{"formula": "monoclinic Co4B3P", "sg": "No. 11", "xc": "DFT-r2SCAN", "magnetization M [μB per atom]": 0.00}